Computed values

At the r²SCAN+rVV10 level, the tetragonal polymorph of ZrO₂ (P42/nmc) (epitaxial constraint: polar phase (001), biaxial strain -2%, orientation chosen by lowest energy for this phase) shows an effective coordination number of Zr of 6.9, a mean bond length of Zr of 2.149 Å, an effective coordination number of O of 3.4 and a mean bond length of O of 2.149 Å.
At the r²SCAN+rVV10 level, Zr-doped tetragonal HfO₂ (P42/nmc) with 50% of the cation sites substituted (no applied stress, one SQS realization with cell contents Hf₁₆Zr₁₆O₆₄) shows an effective coordination number of Zr of 6.7, a mean bond length of Zr of 2.153 Å, an effective coordination number of Hf of 6.6, a mean bond length of Hf of 2.141 Å, an effective coordination number of O of 3.3 and a mean bond length of O of 2.147 Å.
According to r²SCAN+rVV10, polar orthorhombic (Pca21) ZrO2 with N on 3.12% of the anion sites and compensating vacancies on 1.56% of the O sites ((001) film at -2% biaxial strain, Zr32O61N2 cell) has an effective coordination number of Zr of 6.7, a mean bond length of Zr of 2.131 Å, an effective coordination number of O of 3.4, a mean bond length of O of 2.129 Å, an effective coordination number of N of 3.9 and a mean bond length of N of 2.124 Å.
According to r²SCAN+rVV10, tetragonal ZrO₂ in P42/nmc with non-compensating O vacancies at 6.25% of the O sites (variable-cell relaxation to zero stress, Zr₃₂O₆₀ supercell) has an effective coordination number of Zr of 6.4, a mean bond length of Zr of 2.158 Å, an effective coordination number of O of 3.4 and a mean bond length of O of 2.157 Å.